Formula, Symmetry, Case, Functional, Remark, Result
Li7TaO6, R3, +2.25% shear strain between [0001] and [11-20], HSE06+BSE, -, median energy of the optical transitions 8.669 eV
Nb3WSe6, R3, -, PET-OMAD-S (machine-learned potential), doubtful: it relaxed to a cell whose proportions differ from the given one's by over 8%, shear modulus (Hill average) 62.67 GPa; Young's modulus (Hill average) 159.0 GPa; elastic constant C11 154.3 GPa; elastic constant C12 68.80 GPa; elastic constant C13 97.40 GPa; elastic constant C33 230.2 GPa
C4Se6, P2_1/c, -, PBEsol, -, calculated smallest direct gap 1.067 eV
Cu3In2Bi, Amm2, -, r2SCAN, -, lattice constant a 4.238 Å; lattice constant b 4.238 Å; lattice constant c 13.13 Å; density 8.859 g/cm³; mean distance to the nearest neighbour 2.643 Å; shortest distance from Bi to its first shell of neighbours 2.859 Å